Q: What does TM give for Cu3TaSe3Te (R3m)?
A: The hole effective mass m_h* harmonically averaged over directions is 0.506 m0.

Task: estimate the PBEsol result for CaCdAl8O14 (C2, No. 5) (remark: doubtful).
Answer: hole effective mass m_h* harmonically averaged over directions 1.505 m0

Task: estimate the r²SCAN+D3(BJ)-ATM result for BaSr2CaS4 (P2/m, No. 10).
Answer: hole effective mass m_h* harmonically averaged over directions 0.566 m0 and maximum phonon frequency at Γ (simulation cell) 270.6 cm⁻¹

Task: estimate the PBEsol result for ordered Sr0.5Ba0.5F2 (R-3m, No. 166) (remark: doubtful).
Answer: hole effective mass m_h* harmonically averaged over directions 4.985 m0